Simulation summary

phonons alone in r²SCAN, at 300 K run on Ni3 Pt1 Si4 in P21/m finished: mean free path of conduction electrons at room temperature with the r2SCAN meta-GGA = 9.5 nm
phonons alone in r²SCAN, at 300 K run on Cu1 Nb2 Ti1 in P4/nmm finished: mean free path of conduction electrons at room temperature with the r2SCAN meta-GGA = 1.7 nm
phonons alone in r²SCAN, at 300 K run on Al1 B6 Hf1 Mg1 in P6mm finished: mean free path of conduction electrons at room temperature with the r2SCAN meta-GGA = 42.3 nm
phonons alone in r²SCAN, at 300 K run on Re1 Zr8 in R-3 finished: mean free path of conduction electrons at room temperature with the r2SCAN meta-GGA = 1.1 nm
phonons alone in r²SCAN, at 300 K run on B2 Ho1 Ir3 in P6/mmm finished: mean free path of conduction electrons at room temperature with the r2SCAN meta-GGA = 4.2 nm
phonons alone in r²SCAN, at 300 K run on Cu2 Ga2 Nd1 in I4/mmm finished: mean free path of conduction electrons at room temperature with the r2SCAN meta-GGA = 5.6 nm
phonons alone in r²SCAN, at 300 K run on Hf2 N2 Ti1 in C2/m finished: mean free path of conduction electrons at room temperature with the r2SCAN meta-GGA = 5.7 nm
phonons alone in r²SCAN, at 300 K run on As1 Sc2 Te1 in P63/mmc finished: mean free path of conduction electrons at room temperature with the r2SCAN meta-GGA = 7.6 nm
phonons alone in r²SCAN, at 300 K run on Heusler ScPd2Sn finished: mean free path of conduction electrons at room temperature with the r2SCAN meta-GGA = 3.8 nm
phonons alone in r²SCAN, at 300 K run on Au3 Ba2 Ga5 in Ibam finished: mean free path of conduction electrons at room temperature with the r2SCAN meta-GGA = 4.0 nm
phonons alone in r²SCAN, at 300 K run on Al2 Cu2 Si1 Sr1 in Cmmm finished: mean free path of conduction electrons at room temperature with the r2SCAN meta-GGA = 11.7 nm
phonons alone in r²SCAN, at 300 K run on B6 Nb1 Sc1 Ti1 in P-6m2 finished: mean free path of conduction electrons at room temperature with the r2SCAN meta-GGA = 32.6 nm